DFT results

crystal & symmetry & method & remark & result \\
\hline
VNbIn$_{2}$O$_{8}$ & I$\bar{4}$ & PBEsol+U & doubtful & electron effective mass 1.12 mₑ \\
Y$_{4}$SiSe$_{3}$ & I4/mmm & HSE06 & - & mean density of states in a window of roughly ±0.2 eV centred on E$_{F}$ 0.300 states/eV per atom \\